Q: What does G0W0 from r²SCAN give for YPd$_{5}$Al$_{2}$ in I4/mmm?
A: The inelastic lifetime τ of 2 eV electrons in the G0W0 approximation is 14.0 fs, the mean free path for inelastic scattering of 2 eV electrons at the G0W0 level is 5.5 nm, the mean free path for inelastic scattering of 5 eV electrons at the G0W0 level is 1.4 nm, the quasihole lifetime at 2 eV from one-shot GW is 14.7 fs and the hot-hole inelastic mean free path λ$_{h}$ at 2 eV from one-shot GW is 3.4 nm.

Task: estimate the G0W0 from r²SCAN result for Ir$_{3}$Si in I4/mcm.
Answer: inelastic lifetime τ of 2 eV electrons in the G0W0 approximation 6.1 fs, mean free path for inelastic scattering of 2 eV electrons at the G0W0 level 2.6 nm, mean free path for inelastic scattering of 5 eV electrons at the G0W0 level 1.9 nm, quasihole lifetime at 2 eV from one-shot GW 4.7 fs and hot-hole inelastic mean free path λ$_{h}$ at 2 eV from one-shot GW 1.4 nm

Task: estimate the G0W0 from r²SCAN result for PdAl in P213.
Answer: inelastic lifetime τ of 2 eV electrons in the G0W0 approximation 15.9 fs, mean free path for inelastic scattering of 2 eV electrons at the G0W0 level 10.1 nm, mean free path for inelastic scattering of 5 eV electrons at the G0W0 level 3.6 nm, quasihole lifetime at 2 eV from one-shot GW 12.4 fs and hot-hole inelastic mean free path λ$_{h}$ at 2 eV from one-shot GW 4.1 nm

Task: estimate the G0W0 from r²SCAN result for CsTl$_{4}$Sb$_{2}$ in Cmmm.
Answer: inelastic lifetime τ of 2 eV electrons in the G0W0 approximation 6.5 fs, mean free path for inelastic scattering of 2 eV electrons at the G0W0 level 4.1 nm, mean free path for inelastic scattering of 5 eV electrons at the G0W0 level 1.37 nm, quasihole lifetime at 2 eV from one-shot GW 4.7 fs and hot-hole inelastic mean free path λ$_{h}$ at 2 eV from one-shot GW 1.6 nm